Crystal; Case; Functional; Remark; Result
H2O2 + Nb(O)(OH)2(NHNb(O)(OH)2) → Nb(O)(OH)2(NH2) + Nb(O)(OH)2(OOH) (in water); 1 M undissociated species in pure water, implicit solvent only; DLPNO-CCSD(T)/CBS//B3LYP-D4 plus ωB97M-V/SMD solvation; checked against only a few measurements; free-energy change ΔG from reactants to products at 25 °C -61.1 kJ mol⁻¹
aqueous cleavage of the Zn-O bond of Zn(OH)(H2O)2-OIn(OH)2(H2O) (a cluster model of an oxide of In, Ga, Zn or Sn, such as IGZO or ITO) by oxalic acid; 3 additional explicit waters, etchant concentration 1 mol/L, via initial coordination of the entering group to the metal; B3LYP-D4/C-PCM; "this method missed its lab check; rough, as its top isn't a saddle; the metal has fewer neighbors than in many solids, so may react far more easily than its film; the metal may hold too few waters; ωB97M-V's barriers on metals are below measured ones; forms with a further bridge, which can be much lower, were left out"; Gibbs free energy rise ΔG (25 °C, between the two barrier-defining points of ωB97M-V) 43.8 kJ mol⁻¹